DFT results

Q: What does DFT (PBEsol) give for ordered Zn0.75Hg0.25Se0.5Te0.5 in Cm?
A: The direction-averaged hole mass m_h (harmonic mean) is 0.122 m_0 and the mixing enthalpy with respect to I-42m Hg2SeTe and I-42m Zn2SeTe is 8.356 meV per atom.